{"formula": "triclinic Cu2PO4", "sg": "P-1", "xc": "DFT-HSE06", "CBM effective mass [m0]": 5.70}
{"formula": "Ba2Pt4In3Bi", "sg": "P-4m2", "xc": "DFT-r2SCAN", "intraband plasma frequency [eV]": 3.74, "rms band velocity at the Fermi level [×10⁵ m/s]": 6.09, "product of resistivity and mean free path [×10⁻¹⁶ Ω m²]": 22.0, "lowest plasma frequency ω_p [eV]": 1.93, "maximum plasma frequency [eV]": 4.38, "resistivity × MFP along the best axis [×10⁻¹⁶ Ω m²]": 16.2}
{"formula": "B2 RbF", "expt.": "RbF (Fm-3m): refractive index = 1.388 (at 2000 nm), electronic permittivity = 1.95 (square of refractive index, labelled sodium D line)", "xc": "r²SCAN shifted to the HSE06 gap", "n(0)": 1.50, "optical permittivity ε_opt": 2.24, "589 nm refractive index": 1.51, "Abbe number (ν_d)": 97, "photon energy at which the direct absorption coefficient reaches 1 μm⁻¹ [eV]": 8.42, "calculated E_onset − E_g [eV]": 0.01}
{"formula": "orthorhombic Ce2ThO6", "sg": "Immm", "xc": "DFT-r2SCAN", "r²SCAN energy gap without spin-orbit interaction [eV]": 2.13}